Calculated properties

Compound & Space group & Case & Method & Remark & Result \\
\hline
In substituting for S in free-standing monolayer 1T-SnS2 & - & - & dielectric-dependent range-separated hybrid r2SCAN & a further charge may be stable & lowest-energy charge state for a mid-gap Fermi level 1 e; most positive stable charge state 1 e; stable charge state, min. -1 e \\
Pd & Fm-3m & in tension along [111], other stresses relaxed & r2SCAN & a lower, probably false magnetic state was set aside; past the first instability in r2SCAN & length of the most stretched Pd–Pd bond at 22.5% tensile strain 3.163 Å; length of the most stretched Pd–Pd bond at 25% tensile strain 3.211 Å; length of the most stretched Pd–Pd bond at 27.5% tensile strain 3.260 Å; length of the most stretched Pd–Pd bond at 30% tensile strain 3.309 Å; length of the most stretched Pd–Pd bond at 32.5% tensile strain 3.359 Å; length of the most stretched Pd–Pd bond at 35% tensile strain 3.408 Å \\
the reaction SiIN(C(CH3)(NCH3))(CH3)* → SiN(C(CH3)(NCH3))(CH3)* + I* on Sc/Si-terminated ScSi(010) (axes c < a < b) & - & - & r2SCAN+rVV10//rev-vdW-DF2 & the same calculation in rev-vdW-DF2 missed its lab check & activation barrier relative to the adsorbed reactant 0.03 eV \\
rutile TiO2 with 4 Sb for Ti and 1 Ti vacancy in 16 formula units & - & lowest arrangement found, stress-free, space group C2/m, the ideal rutile cell's axes a ≤ b & LDA & the same calculation in r2SCAN+rVV10 missed its lab check; the rutile cell can't hold a distortion that may lower it; undoped rutile TiO2 comes out much too soft & wavenumber of the soft transverse optical phonon polarised along a 68 cm-1; soft-mode frequency along the b axis 68 cm-1; soft-mode wavenumber along c 113 cm-1; relative contribution of the soft mode to the lattice dielectric constant along a 0.46; soft-mode dielectric strength normalised to the sum over all polar phonons (E ∥ b) 0.41; proportion of the ionic dielectric response along c arising from the soft phonon 0.12 \\
m-ZrO2 & - & vacancy–Sr defect pair (VO–SrZr), charge +1, spin 1/2, on the O site with 3 Zr at a mean 2.09 Å, about C1 symmetry, nucleus: Zr with 7 O at 2.02 to 2.38 Å, 2.34 Å from the atom with the most spin & r2SCAN on HSE06 geometries & this charge is never the stable one; the isotropic part lacks core polarization; in a test radical the isotropic part was over 25% off the all-electron value & ⁹¹Zr anisotropic hyperfine coupling constant b (A∥ = a + 2b) -1.10 MHz \\
polar orthorhombic (Pca21) Hf0.5Zr0.5O2 with La on 12.5% of the cation sites and Mo on 6.25% of the cation sites & - & stress-free, one quasi-random Hf13Zr13La4Mo2O64 cell, uniform polarization reversal with oxygen crossing the cation planes, through Pbcm & r2SCAN+rVV10 & - & mean distance moved by the anions relative to the cations 0.811 Å; path-averaged Z* per anion -2.03 e \\
sapphire (Al2O3) & - & Mn incorporated on the Al sublattice (MnAl), charge -1, spin 5/2, about C3 symmetry, nucleus: Mn with 6 O at 1.99 to 2.21 Å, part of the defect and with the most spin & r2SCAN on HSE06 geometries & transition-metal guests' couplings missed their lab check; the orbital term is left out, and may be large & isotropic hyperfine constant a of ⁵⁵Mn -120 MHz; ⁵⁵Mn anisotropic hyperfine coupling b (A∥ = a + 2b) -1.35 MHz \\
amorphous phase of In-Ga-Zn-O with 2:1:3 cation stoichiometry & - & O atom (bonded to 3 In; 3.41 Å from the defect) at an O vacancy holding one H (charge -1; as H on metal; the missing O was bonded to 2 In and 2 Zn; nearest metals Zn at 1.8 Å, Zn at 1.9 Å, In at 2.4 Å, In at 3.1 Å and Zn at 3.5 Å) & HSE06 on r2SCAN geometries & such values missed their lab check; a learned potential made the glass; the structure isn't a minimum in HSE06; it may ionize in a larger cell; metals trap two of the electrons, and in HSE06 such forms are almost never as stable as charge +1 & ¹⁷O quadrupole coupling C_Q (eQV_zz/h) 4.89 MHz \\
aqueous Si-C bond breaking by two HF etchant molecules in the Si(OSiH3)2(OH)-CH3 cluster model of low-k carbon-doped oxide & - & with 3 extra water molecules treated explicitly, 1 mol L⁻¹ preassembled etchant, via an associative pathway & ωB97M-V/SMD//B3LYP-D4 & this method missed its lab check & gas-phase electronic contribution to the activation free energy at 25 °C 99.1 kJ mol⁻¹; continuum solvation correction ΔΔG_solv to the free-energy barrier at 25 °C 0.1 kJ mol⁻¹; ΔZPVE term in ΔG‡ (25 °C) 10.7 kJ mol⁻¹; thermal enthalpy term ΔH‡_therm of the Gibbs energy of activation at 25 °C -6.0 kJ mol⁻¹; −TΔS contribution to ΔG‡ at 25 °C 71.3 kJ mol⁻¹ \\
adsorbed CH3CH2I → adsorbed C2H5 + adsorbed I on Ru(0001) bearing 1.9 adsorbed chd per nm² & - & 1.59 nm² cell, chd: 1,3-cyclohexadiene & optB88-vdW//rev-vdW-DF2 & the same calculation in rev-vdW-DF2 missed its lab check on clean surfaces' barriers; the clean surface's cell may differ in width; further bonds break past the saddle & change in transition-state energy from the clean surface, with both energies relative to the gas 0.11 eV \\
hydroxylated α-cristobalite SiO2(101) (single silanols, 4.9 OH/nm²) & - & band of the Si-O stretch of OH bonded to Si (the lower in wavenumber of 2 such; one mode per cell) at the reacting site after the step O-Ru(EtCp)* + N2H4 → O-Ru(NHNH2)* + EtCpH (earlier: Ru(EtCp)(dmpd) binds at O-H and loses dmpd as Hdmpd; dmpd = 2,4-dimethylpentadienyl), computational cell 1.6 nm² in area & r2SCAN+rVV10 & not checked against measurements; the product may have lower forms & I_IR per cell (E ⊥ surface) 43 km/mol \\
amorphous phase of CaMgSi2O6 & - & one He atom, most favorable site in one cell, center to nearest glass atom 2.59 Å before insertion, shortest contact after insertion 2.60 Å for He–Ca & rev-vdW-DF2 on r2SCAN+rVV10 geometries & not checked against measurements; a learned potential made the glass & solution energy (relative to the free gas, negative if bound) 0.07 eV \\
beta-Si3N4 & P63/m & Ag interstitial (Ag_i), charge -2, spin 1/2, about Cs symmetry, nucleus: N with 3 Si at 1.69 to 1.83 Å, 1.83 Å from the atom with the most spin, mean of 2 alike & HSE06 & this charge is never the stable one & PAW-sphere p spin population of the atom 0.010 electrons \\
gaseous Ni(allyl)(hfac)⁻ & - & doublet, anion of: (allyl)(hexafluoroacetylacetonato)nickel & ωB97X-D3(BJ) & - & zero-point vibrational energy (ZPVE) 3.704 eV \\
interstitial La in amorphous Ru70Ta30 & - & relaxed from the largest voids, site-averaged & r2SCAN & a learned potential made the glass & electrons lost by La at the lowest-barrier hop's transition state (Bader analysis) 0.96 e; volume assigned to lanthanum by Bader partitioning at the transition state of the lowest-activation-energy hop 18.1 Å³; local moment on the La atom at the top of the lowest migration barrier 0 Bohr magnetons; NN distance of La (saddle point, lowest-barrier hop) 2.52 Å \\
a-InGaO (In:Ga = 1:1) & - & O atom (neighbours Ga at 2.01 Å (which has 4 O), In at 2.17 Å (5 O), In at 2.19 Å (6 O), In at 2.22 Å (5 O); 1.63 Å from the defect) at an O vacancy (charge +2; the missing O was bonded to 4 In; nearest metals In at 2.1 Å, In at 2.2 Å, In at 2.2 Å, In at 2.2 Å and Ga at 3.4 Å) & r2SCAN & such values missed their lab check; a learned potential made the glass & ¹⁷O quadrupole coupling C_Q (eQV_zz/h) 2.17 MHz; EFG asymmetry parameter η 0.31 \\